{"formula": "Bi2MgBa2", "sg": "No. 36", "xc": "PET-MAD-S 1.6 (machine-learned potential)", "remark": "without LO-TO splitting", "highest phonon wavenumber at q = 0 (without LO–TO splitting) [1/cm]": 207}
{"formula": "CuTiB", "sg": "No. 63", "xc": "PET-OMAD-S (machine-learned potential)", "remark": "without LO-TO splitting", "highest phonon wavenumber at q = 0 (without LO–TO splitting) [1/cm]": 849}